GGA-PBEsol predicts that Fe substituting for Mo (site 2 of 3) in Hf3Nb2Mo3C4 [P3m1] (1 in 12) has an electronic DOS in a window of about ±0.4 eV centered on the Fermi energy of 0.693 states/eV per atom, a degree of spin polarisation around EF of -3.36 %, a total magnetic moment per cell of 2.665 Bohr magnetons and a largest atomic spin magnetic moment of 1.958 Bohr magnetons.